* thermal atomic layer deposition of TiSi2 from TiI4 followed by Si3H8 on the Si/Ti-terminated (131) surface of C54-TiSi2 (indexed with a < b < c), doses: 10 Pa for 2 s then 100 Pa for 10 s, with 5 s purges: a mean-field microkinetic model on RPBE//rev-vdW-DF2 (worse than guessing on published processes) (remark: this model missed its lab check; some by-products' volatility is assumed; etching; that may be false, as this functional puts deposition too far uphill; etching may be this functional's error) net areal density of Si atoms added per cycle at 400 °C -7.5 atoms/nm², net areal density of Ti atoms added per cycle at 400 °C -3.7 atoms/nm²